Computed values

Y3ScGa2Se6 [Cm, No. 8] (+0.8% biaxial strain in the (100) plane) was studied in r²SCAN+SOC, where its electronic density of states near the Fermi level (within about 0.4 eV) equals 0.465 states/eV per atom. Sr8Ir4Fe3Co [R3m, No. 160] (on the lattice of Sr8Ir4CoPt3) was studied in DFT (LDA), where its electronic density of states near the Fermi level (within about 0.4 eV) equals 0.971 states/eV per atom, its spin polarisation near the Fermi level equals -44.93 % and its largest on-site spin moment equals 2.343 μB. Within DFT-PBEsol, NbV2W9 [Immm, No. 71] (+1.8% shear strain between [010] and [001]) is found to have an electronic density of states near the Fermi level (within about 0.4 eV) of 0.448 states/eV per atom, an E_strain of 1.863 meV per atom and a stress in shear of 2.123 GPa. Cr3AgSe8 [C2/m] (no spin) was studied in r²SCAN+rVV10, where its electronic density of states near the Fermi level (within about 0.4 eV) equals 0.720 states/eV per atom. Within DFT-PBEsol, Mn3Co4Al [Fmmm] is found to have an electronic density of states near the Fermi level (within about 0.4 eV) of 0.685 states/eV per atom, a spin polarisation near the Fermi level of 76.79 % and a largest on-site spin moment of 2.797 μB. CdCo3V4O12 [Im-3, No. 204] was studied in BEEF-vdW (remark: doubtful), where its electronic density of states near the Fermi level (within about 0.4 eV) equals 0.817 states/eV per atom and its spin polarisation near the Fermi level equals -21.06 %. Within DFT-PBEsol, anticotunnite Mg2Ge (+0.8% biaxial strain in the (001) plane) is found to have an electronic density of states near the Fermi level (within about 0.4 eV) of 0.218 states/eV per atom, an E_strain of 0.844 meV per atom and a ⟨σ_∥⟩ (tension positive) of 0.868 GPa. Within N12, Nb3Mo13 [Amm2, No. 38] is found to have an electronic density of states near the Fermi level (within about 0.4 eV) of 0.584 states/eV per atom.